Simulation summary

Task: estimate the HSE06 result for ZnGa2TeSe3 (space group P2/m).
Answer: theoretical least direct gap 1.33 eV

Task: estimate the r2SCAN, with independent particles result for In3GaSb4 (space group P-43m).
Answer: film's extinction coefficient k at 193 nm 2.19 and film's refractive index n at 193 nm 0.66

Task: estimate the r2SCAN+rVV10 result for Ca2LaZn (space group Cmcm).
Answer: formation energy -0.1 eV per atom

Q: What does HSE06 give for AgCdInSe3 (space group I-42d)?
A: The theoretical least direct gap is 1.05 eV.

Q: What does r2SCAN's bands fitted to HSE06's (with spin-orbit coupling) give for Tl2GeS3 (space group P-1)?
A: The band gap of the bands used, in HSE06 with spin-orbit coupling is 2.53 eV.

Q: What does r2SCANh give for CdAl4P4Se (space group R3m)?
A: The theoretical band gap is 2.4 eV.

Task: estimate the r2SCAN result for Y3Rh3Ga8 (space group Immm).
Answer: density 7.54 g/cm³, energy above competing phases 43 meV/atom, cohesive energy 4.45 eV/atom and states at Fermi level 0.51 per eV per atom

Q: What does r2SCAN give for LiZn2AlSe4 (space group I-42m)?
A: The lattice thermal conductivity in its best direction at 300 K by the Boltzmann equation in r2SCAN is 11.46 W/(m K) and the rise in the lattice thermal conductivity in r2SCAN at 300 K with one isotope of each element is 5.31 %.

Task: estimate the r2SCAN result for aluminum tantalate(010) surface (space group Pbcn).
Answer: surface energy 1.4 J/m²

Task: estimate the r2SCAN result for LiSm2FeO6 (space group P2_1/c).
Answer: volume 11 Å³ per atom

Q: What does r2SCANh give for zinc-blende GaAs (space group F-43m)?
A: The electronic permittivity is 10.76, the lowest optical vibration at Γ is 269 cm⁻¹ and the highest vibration at Γ, with the longitudinal shift is 293 cm⁻¹.
Measurements on it find an electronic permittivity of 10.9 (cubic).

Task: estimate the r2SCAN+rVV10 result for ScMgIn (space group P-62m).
Answer: bulk modulus 63 GPa

Task: estimate the r2SCAN result for MnIr8 (space group I4/mmm).
Answer: net magnetic moment 0.1 μB per atom

Task: estimate the phonons at Γ and the response to a field (r2SCAN+rVV10) result for ScInTe3 (space group R3m) (temperature: 600, bands: hse06, carriers: electrons, doping: 19).
Answer: static permittivity, as AMSET was given it 14.7 and polar phonon's effective energy 22 meV

Task: estimate the r2SCAN+rVV10 result for NdMo6Se8 (space group R-3).
Answer: highest plasma frequency of any direction 1.77 eV and difference between the highest and the lowest plasma frequency 0.86 eV

Task: estimate the r2SCAN result for Zn4SeS3 (space group P-43m).
Answer: bulk modulus 75 GPa

Task: estimate the r2SCAN+rVV10, harmonic result for ZnTeO4 (space group P21/c) (element: Te).
Answer: lowest optical phonon at Γ (negative if imaginary) by r2SCAN 108 cm⁻¹, highest phonon at Γ without the LO shift by r2SCAN 777 cm⁻¹, lowest phonon among the waves that double the cell (negative if imaginary) by r2SCAN 72 cm⁻¹, most imaginary phonon (negative, or 0 if there is none) by r2SCAN 0 cm⁻¹, top of the phonon spectrum by r2SCAN 791 cm⁻¹ and mean phonon frequency by r2SCAN 381 cm⁻¹

Q: What does AMSET without the carriers' screening of phonons (r2SCAN's bands fitted to HSE06's, with spin-orbit coupling) give for Sc2Se2S (space group C2/m)?
A: The share of polar phonons in the pure crystal's scattering of electrons at 600 K is 99 %, the ratio of the best axis's peak power factor with electrons at 600 K by AMSET to the worst axis's at that doping is 1.5, the peak power factor with electrons at 600 K by AMSET along the best axis is 14.2 μW/(cm K²), the conductivity with 10¹⁹ electrons per cm³ at 600 K by AMSET is 28 S/cm and the mobility with 10¹⁹ electrons per cm³ at 600 K by AMSET is 18 cm²/(V s).

Q: What does r2SCAN, Reuss's bound at 300 K give for Th6Cd23 (space group Fm-3m)?
A: The Reuss bulk modulus at 300 K by r2SCAN is 65.9 GPa.

Task: estimate the r2SCAN+rVV10 result for Mg3HgSe4 (space group P-43m).
Answer: lattice thermal conductivity along a at 300 K by the Boltzmann equation in r2SCAN 3.09 W/(m K), lattice thermal conductivity along b at 300 K by the Boltzmann equation in r2SCAN 3.09 W/(m K), lattice thermal conductivity along c at 300 K by the Boltzmann equation in r2SCAN 3.09 W/(m K), free path beyond which half of the heat is carried at 300 K by the Boltzmann equation in r2SCAN 18.3 nm, mean lattice thermal conductivity with one isotope of each element at 300 K by the Boltzmann equation in r2SCAN 3.18 W/(m K) and share of the heat-carrying phonons' scattering that is by four-phonon collisions at 300 K by the Boltzmann equation in r2SCAN 26.0 %

Task: estimate the r2SCAN result for NaBiTe2 (space group R-3m).
Answer: density 6.13 g/cm³, energy above competing phases -57 meV/atom and cohesive energy 2.62 eV/atom

Task: estimate the r2SCAN result for Au2ZnAl2(102) surface (space group Pmmn).
Answer: work function 4.3 eV

Task: estimate the r2SCAN result for CaHg(CO3)2 (space group R-3).
Answer: formation energy -1.7 eV per atom

Task: estimate the r2SCAN result for the (110) surface of HfTaRe (space group Imma).
Answer: surface energy 3.2 J/m²